First-principles data

| formula | case | functional | remark | oxygen 1s core-level binding energy minus its mean value in the film without defects [eV] |
|---|---|---|---|---|
| amorphous InGaZnO4 (cooled at 3 K/ps) | O atom (neighbours Ga at 1.88 Å (which has 4 O), Ga at 2.00 Å (5 O), In at 2.18 Å (5 O), In at 2.28 Å (5 O); 2.24 Å from the defect) at an O vacancy (charge 0; the missing O was bonded to 3 In; nearest metals In at 1.7 Å, In at 2.1 Å, In at 2.4 Å, Ga at 2.9 Å and Ga at 3.5 Å) | r²SCAN ΔSCF | not checked against measurements; a learned potential made the glass | 0.58 |